Computed values

compound & space group & theory & result & measured \\
\hline
NiPt8 & I4/mmm & DFT-r2SCAN & net magnetization 0.32 μB/atom & - \\
Mn$_{6}$RhPt & P4/mmm, No. 123 & DFT-r2SCAN & net magnetization 0.89 μB/atom & - \\
Rb2MnSc2Se6 & C2/m & DFT-HSE06 & calculated E$_{g}$ (direct) 0.75 eV & - \\
CoP3 & Im-3 & DFT-r2SCAN & rigidity modulus 131 GPa; E 308 GPa; Poisson ratio (ν) 0.18; ρ 4.44 g/cc; bulk modulus 158 GPa; universal elastic anisotropy index 0.02 & density 4.41 g/cm³ (skutterudite, 298 K, X-ray density), bulk modulus 152 GPa (skutterudite) \\
Fr$_{2}$MnBr$_{6}$ & Fm-3m, No. 225 & r²SCAN+U+rVV10 & heat of formation -1.34 eV per atom & - \\
Y$_{2}$Mg$_{7}$ & Cmcm, No. 63 & DFT-r2SCAN & spectral reflectance R(λ) at 450 nm 62 %; spectral reflectance R(λ) at 550 nm 66 %; spectral reflectance R(λ) at 633 nm 70 %; spectral reflectance R(λ) at 650 nm 70 % & - \\
Fe$_{11}$O$_{12}$ & P-1, No. 2 & r²SCAN+U & C11 258 GPa; C12 128 GPa; C13 135 GPa; C22 285 GPa; C23 119 GPa; C33 247 GPa & - \\
HgAlIO6 & P-31c & DFT-r2SCAN & heat of formation -1.16 eV per atom & - \\